Simulation summary

* hexagonal HfOsP (P-62m): TASK (remark: not checked against measurements; the lattice has imaginary phonons at 295 K in one or more functionals) areal ballistic conductance for transport normal to the (0001) plane 0.684 ×10¹⁵ S/m², areal ballistic conductance for transport normal to the (10-10) plane 0.295 ×10¹⁵ S/m², areal ballistic conductance for transport normal to the (11-20) plane 0.294 ×10¹⁵ S/m², areal ballistic conductance for transport normal to the (10-11) plane 0.597 ×10¹⁵ S/m², mean ballistic G/A, averaged over all planes 0.460 ×10¹⁵ S/m²
* surface reaction Ru(CH2CHCHCH2)(CO)3_ads → Ru(CH2CHCHCH2)(CO)2_ads + CO_ads on Ru(0001) with a H precoverage of 10.1 × 10¹⁴ atoms/cm², surface cell area 1.59 nm²: harmonic transition-state theory on optB88-vdW//rev-vdW-DF2 (remark: the same calculation in rev-vdW-DF2 missed its lab check on clean surfaces' barriers; the search may have missed a lower arrangement of the layer; may be too fast, as any rise to the separated fragments isn't counted) log10(sr) at 300 °C, with sr the reactive sticking coefficient without blocking by the layer 0.0
* amorphous In-Ga-Zn-O (In:Ga:Zn = 4:1:1), O atom (bonded to 3 In at 2.11 to 2.15 Å), pristine, quenched model 7: r2SCAN (remark: such values missed their lab check; a learned potential made the glass) C_Q (e²qQ/h) of ¹⁷O 5.68 MHz, asymmetry ηQ of the quadrupole coupling tensor 0.26
* amorphous In-Ga-Zn-O (In:Ga:Zn = 5:1:6), Zn atom (bonded to 4 O at 1.94 to 2.01 Å), pristine, quenched model 7: r2SCAN (remark: such values missed their lab check; a learned potential made the glass) electric quadrupole interaction constant C_Q(⁶⁷Zn) -11.5 MHz, asymmetry ηQ of the quadrupole coupling tensor 0.88
* rutile GeO2 (P42/mnm) with a 6.25% Ti fraction on the Ge sublattice (2.2×10²¹ cm⁻³), neutral dopants in a periodic supercell, undoped r2SCAN lattice parameters, without SOC: TASK on r2SCAN geometries (remark: not checked against measurements) CB velocity ratio (doped/undoped, corrected for zone folding, at the EF expected for 1 e⁻ per dopant) 0.98, unfolded conduction-band spectral weight at the Fermi level expected for one electron per dopant 88 %, titanium admixture in the conduction band at the level reached if each dopant gave one electron 3.1 %, conduction-band character from the original atom on the dopant site before substitution, at the one-electron-per-dopant Fermi level 3.5 %
* W (Pm-3n), S trapped at a vacancy, the lowest of the inequivalent W sites, S next to 8 W, including the vacancy's formation, S taken from H2S with release of H2: r2SCAN (remark: not checked against measurements) energy of solution ΔE_sol (ZPE not included) 2.37 eV, solution energy E_sol including zero-point energy 2.28 eV
* orthorhombic hafnium dioxide (Pca2_1), C_O–C_O, charge state +1, total spin 1/2, O sites with CN = 4 (avg. O–Hf 2.18 Å) and CN = 4 (avg. 2.18 Å), point group ≈ C1: r2SCAN on HSE06 geometries (remark: the electron may be partly the host's own) integrated spin density summed over all C sites 0.54 electrons, integrated spin density summed over all Hf sites 0.27 electrons, integrated spin density summed over all O sites 0.20 electrons
* reactant complex of the gas-phase ligand exchange W((CH3)3CN)2(N(CH3)2)2 + BH3 → WH((CH3)3CN)2(N(CH3)2) + BH2N(CH3)2, in the singlet electronic state: PBE0-D3(BJ)//ωB97X-D3(BJ) (remark: not checked against measurements) enthalpy at 298 K with respect to the infinitely separated reactants -177.5 kJ mol⁻¹
* theta-Al2O3 (C2/m), Ga on Al's site next to N on O's site, charge 0, spin 1/2, on the Al site with 4 O at a mean 1.77 Å and the O site with 3 Al at a mean 1.79 Å, about C1 symmetry, nucleus: N with 2 Al at 1.82 to 1.90 Å and 1 Ga at 1.85 Å, part of the defect and with the most spin: r2SCAN on HSE06 geometries (remark: in a test radical the isotropic part was over 25% off the all-electron value) isotropic hyperfine parameter A_iso of ¹⁴N 52.4 MHz, axial part b of the ¹⁴N hyperfine interaction (A∥ = a_iso + 2b) 40.4 MHz
* Si(111)(2×2) + 5.2 I/nm², adsorbed on the bare adatom–rest-atom surface, removal of one surface atom as SiI2(g), 1.53 nm² surface cell: r2SCAN+rVV10 (remark: not checked against measurements; a rebuilt layer, which a real surface needn't reach; an upper bound) E_removal (easiest site found, any ligands from the surface) 3.72 eV
* Pd_5/β-Si3N4(10-10) with surface NH2 and NH densities of 4.5 and 4.5 nm⁻², respectively, before reaction with the surface: r2SCAN+rVV10 (remark: this method missed its lab check; the flat form isn't level) energy of the non-flat (heaped or upright) geometry referenced to the flat-lying geometry -0.85 eV
* amorphous ternary oxide containing indium and zinc in a mole ratio of 2 to 1, O atom (neighbours In at 2.07 Å (which has 5 O), In at 2.10 Å (5 O), In at 2.13 Å (5 O); 2.63 Å from the defect) at an O vacancy (charge 0; the missing O was bonded to 3 In and 1 Zn; nearest metals In at 1.6 Å, In at 2.1 Å, In at 2.4 Å, Zn at 2.7 Å and In at 3.7 Å): LAK on r2SCAN geometries (remark: such values missed their lab check; a learned potential made the glass; it may ionize in a larger cell) C_Q (e²qQ/h) of ¹⁷O 4.15 MHz, asymmetry ηQ of the quadrupole coupling tensor 0.42
* hexagonal tantalum mononitride (P-6m2), Ar trapped at a vacancy of Ta, 6 N and 8 Ta around Ar, counting the energy to form the vacancy, Ar dissolved from its own gas, removed Ta placed in a pure Ta reservoir: r2SCAN+rVV10 on rescaled r2SCAN geometries (remark: not checked against measurements) energy of solution ΔE_sol (ZPE not included) 10.49 eV, solution energy E_sol with r²SCAN ZPE 10.55 eV
* V_Ga near the HfO2/GaN(0001) interface, GaN (0001) Ga-face against HfO2, interface 1, 0.9 Å into GaN, site bonded to 3 N + 1 O: HISS (remark: one site in one model; a metastable level in HSE06; the same calculation in HSE06 missed its lab check) ε(-1/-2) − E_VBM, GaN 2.15 eV
* gas-phase reaction between Zn(C2H5)2 and NH2 yielding Zn(CH3CH)(C2H5) and NH3 by abstraction: r2SCAN-D4//ωB97X-D3(BJ) (remark: the same calculation in ωB97M-V missed its lab check on activation energies) activation enthalpy at 298 K relative to the separated reactants on the doublet surface -3.4 kJ mol⁻¹
* acetylacetone (enol) adsorbed on Ge(100)-(2×1), with one SH and one H on each dimer, and every SH on the same side of the row, associative (non-dissociative) adsorption at 0.78 nm⁻²: r2SCAN+rVV10 Bader charge on the adsorbate (net, positive for electron loss) 0.00 e, vacuum-level change caused by the adsorbate -0.39 eV